Calculated properties

Crystal; Symmetry; Theory; Width of the hyperbolic region [eV]; Mean ε2 over 800–2500 nm (interband only, no Drude term)
BiMg; C2/m; r2SCAN+rVV10; 1.78; 8.2
Ga₄Mg₃; Immm; DFT (r2SCAN); 0.00; 67
Y2RhIrAl4; Amm2; DFT (r2SCAN); 0.00; 29
Sn₂AuIrLa; P2₁/m; DFT (r2SCAN); 0.00; 28
In₂Pt₄La₃Ge₂; P3̄m1; DFT (r2SCAN); 0.00; 41
Ni6SnAs; P4/mmm; DFT (r2SCAN); 0.00; 49
PtMgCa₂Ba; P4/mmm; DFT (r2SCAN); 0.00; 21
PdRh₄Y₅; P4/mmm; DFT (r2SCAN); 0.00; 32
Ga₄Cu₂PdBa; R3̄m; DFT (r2SCAN); 0.15; 28
InAu₂MgSr; I4̄m2; DFT (r2SCAN); 0.00; 33
AgCu₃; Cmmm; DFT (r2SCAN); 0.00; 2.2
Hg₃FrF₉; P6/mmm; DFT (r2SCAN); 0.47; 2.3
InY₃O; Ama2; r2SCAN+rVV10; 0.00; 32
SnPt₂Ca; P6₃/mmc; DFT (r2SCAN); 0.00; 27
GaCu₈Ca₃; R3m; DFT (r2SCAN); 0.00; 55
TaNb8; I4/mmm; DFT (r2SCAN); 0.00; 9.5
Sn₂Au₂La; I4/mmm; DFT (r2SCAN); 0.29; 25
ZnAs; Cm; DFT (r2SCAN); 0.11; 4.2
GaIn₅Pd₆; Cmmm; DFT (r2SCAN); 0.00; 22
Hg2PaCl5; I4/mmm; r2SCAN+rVV10; 2.36; 0.24
Al₇Ni₅Sc; Imm2; DFT (r2SCAN); 0.00; 52
Mg4Cu3Au; P4/mmm; DFT (r2SCAN); 0.00; 23
AuCo₂Th₂; Cmmm; DFT (r2SCAN); 0.00; 42
RuY₆S₄; Cmcm; DFT (r2SCAN); 0.00; 36